Calculated properties

Task: estimate the HISS result for Ga on As's site near the interface of Al2O3 on cation-terminated In0.5Ga0.5As(001) (2.6 Å into the In0.5Ga0.5As from interface 1, the upper cation-terminated (001) face of In0.5Ga0.5As against Al2O3, at a site bonded to 2 Ga + 2 In) (remark: one site in one model; one charge is only metastable; includes a wider rearrangement of the stack; not converged with the cell's size; its depth differs with its charge; the same calculation in HSE06 missed its lab check).
Answer: (+1/0) charge transition level above the VBM of In0.5Ga0.5As -0.22 eV